Compound	Space group	System	Theory	Nearest-neighbor Fe-O distance (charge state 0) [Å]	off-centre displacement of the Fe atom at charge 0 [Å]	Nearest-neighbor Fe-O distance (charge state -1) [Å]	off-centre displacement of the Fe atom at charge -1 [Å]	Nearest-neighbor Fe-O distance (charge state -2) [Å]	off-centre displacement of the Fe atom at charge -2 [Å]
YAG (Y3Al5O12)	Ia-3d	Fe on Al's site, on the 24d site with 4 O neighbours at a mean 1.77 Å	r2SCAN	1.87	0.01	1.95	0.00	1.99	0.00